{"formula": "AlGaInAs₃", "sg": "Imm2, orthorhombic", "case": "neutral In-on-Ga antisite (In_Ga), 30-atom host supercell, chemical potentials taken from the elemental phases", "xc": "DFT-PBE", "formation energy E_f [eV]": 0.20}
{"formula": "(010)-oriented Al₂GaInP₄ surface", "sg": "Cm, monoclinic", "case": "thickness t = 7.9 Å", "xc": "DFT-PBE", "ionization potential (IP) [eV]": 5.56}
{"formula": "GaIn₃As₂Sb₂", "sg": "Pm, monoclinic", "xc": "DFT-PBEsol", "electronic DOS in a window of about ±0.4 eV centered on the Fermi energy [states/eV per atom]": 0.097}
{"formula": "ordered PtSe₀.₂₅S₁.₇₅", "case": "neutral Pt-site vacancy (V_Pt) (next to 6 S) in a sheet, periodic cell with 36 atoms", "xc": "DFT-PBEsol", "remark": "doubtful", "electron affinity (EA) [eV]": 5.93}
{"formula": "wurtzite BP", "sg": "P6₃mc, hexagonal", "xc": "r2SCAN+D4", "remark": "doubtful", "average high-frequency dielectric constant": 8.678, "observed": "BP (zinc-blende, F-43m): electronic permittivity 8.2"}
{"formula": "Zn₆Te₄SSe", "sg": "P-4m2, tetragonal", "xc": "DFT (LDA)", "enthalpy of formation [eV/atom]": -0.52}
{"formula": "BaSrF4", "sg": "R-3m", "xc": "revTPSS", "remark": "doubtful: it includes the strain energy of another functional's geometry", "enthalpy of formation [eV/atom]": -3.87}
{"formula": "ordered ZnS₀.₂₅Se₀.₇₅", "sg": "R3m, rhombohedral", "xc": "Stillinger-Weber (force field)", "volume per atom [Å³/atom]": 22.1}
{"formula": "Ru", "case": "(001)-oriented slab, thickness ≈ 10 Å, Co substituted for the outermost Ru", "xc": "DFT-PBE", "work function [eV]": 4.35}
{"formula": "CoCu2", "sg": "C2/m", "case": "(100) surface, 12.2 Å film", "xc": "DFT-PBEsol", "surface energy σ [J/m^2]": 2.24}
{"formula": "ordered W₀.₅Mo₀.₅Te₂", "sg": "P-3m1, trigonal", "case": "neutral Te-site vacancy (V_Te) (site 3 of 4), 36-atom host supercell, chemical potentials taken from the elemental phases", "xc": "vdW-DF-cx", "remark": "doubtful: it includes the strain energy of another functional's geometry", "formation energy E_f [eV]": 2.91}
{"formula": "Ag₂Li", "case": "(001)-oriented slab, thickness ≈ 14 Å, indexed as {0001} in the underlying hexagonal cell, Au substituted for the outermost Ag", "xc": "PBE+D3(BJ)", "work function [eV]": 4.03}